Simulation summary

Compound & Symmetry & Functional & Remark & Result \\
\hline
PtGaGe & F-43m & r²SCAN & - & volume 18 Å3/atom \\
tetragonal LiZn$_{2}$GaS$_{4}$ & I$\bar{4}$2m & r2SCAN+D4 & without LO-TO splitting & highest-frequency Γ mode without LO–TO splitting 409 cm-1 \\